Calculations on MgIrAl₂ [P4₂/mnm, no. 136] with r2SCAN, from the Fermi surface yield a mean plasma frequency of 1.70 eV.